Within HSE, tetragonal AlCo2GaTa8 (P422, #89) is found to have a density of electronic states g(E) within roughly 0.4 eV on either side of the Fermi level of 0.565 states/eV per atom.
ZrRuCoGe (F-43m) was studied in TM, where its density of electronic states g(E) within roughly 0.4 eV on either side of the Fermi level equals 0.395 states/eV per atom, its degree of spin polarisation around EF equals 91.04 % and its maximum spin magnetic moment on a single atom equals 0.975 μB.